First-principles data

Q: What does r²SCAN+rVV10 give for BeAl2SiN4 (I-42m)?
A: The density is 3.26 g/cm³, the ΔE vs. competing phases is 50 meV atom⁻¹ and the cohesion energy is 5.94 eV per atom.

Task: estimate the r2SCAN meta-GGA result for La2BaO4 (Fd-3m, no. 227).
Answer: density 5.51 g/cm³, ΔE vs. competing phases 22 meV atom⁻¹ and cohesion energy 6.45 eV per atom

Q: What does r2SCAN meta-GGA give for V12CrSi3 (Pmmm)?
A: The density is 6.05 g/cm³, the ΔE vs. competing phases is 15 meV atom⁻¹, the cohesion energy is 4.95 eV per atom and the density of states at the Fermi level is 0.97 per eV per atom.

Task: estimate the r2SCAN meta-GGA result for BeZnO2 (Pna2_1, no. 33).
Answer: density 4.91 g/cm³, ΔE vs. competing phases 27 meV atom⁻¹ and cohesion energy 5.02 eV per atom

Q: What does r²SCAN+U give for CoZnF6 (R-3, no. 148)?
A: The density is 4.40 g/cm³ and the ΔE vs. competing phases is -30 meV atom⁻¹.

Task: estimate the r²SCAN+rVV10 result for MnNi2Te3 (P2_1/m, no. 11).
Answer: density 6.98 g/cm³, ΔE vs. competing phases 49 meV atom⁻¹, cohesion energy 3.75 eV per atom and density of states at the Fermi level 0.62 per eV per atom

Task: estimate the r2SCAN meta-GGA result for DyNi2Ga (Pmma).
Answer: density 9.15 g/cm³, ΔE vs. competing phases 4 meV atom⁻¹ and density of states at the Fermi level 0.46 per eV per atom

Q: What does r2SCAN meta-GGA give for In2BaGe2 (P-3m1, no. 164)?
A: The density is 5.97 g/cm³, the ΔE vs. competing phases is 0 meV atom⁻¹, the cohesion energy is 3.36 eV per atom and the density of states at the Fermi level is 0.07 per eV per atom.

Task: estimate the r²SCAN+rVV10 result for In3MgSc4 (I4/mmm, no. 139) (non-spin-polarized).
Answer: density 5.15 g/cm³, cohesion energy 3.77 eV per atom and density of states at the Fermi level 1.005 per eV per atom

Q: What does r2SCAN meta-GGA give for Mg2SeS (P-4m2, no. 115)?
A: The density is 2.71 g/cm³, the ΔE vs. competing phases is 26 meV atom⁻¹ and the cohesion energy is 3.77 eV per atom.

Task: estimate the r²SCAN+rVV10 result for InAlO2 (Ima2).
Answer: density 5.16 g/cm³, ΔE vs. competing phases 217 meV atom⁻¹ and cohesion energy 5.31 eV per atom

Task: estimate the r2SCAN meta-GGA result for Co6Pa2C (Fm-3m, no. 225).
Answer: density 12.23 g/cm³, ΔE vs. competing phases 77 meV atom⁻¹, cohesion energy 5.55 eV per atom and density of states at the Fermi level 0.28 per eV per atom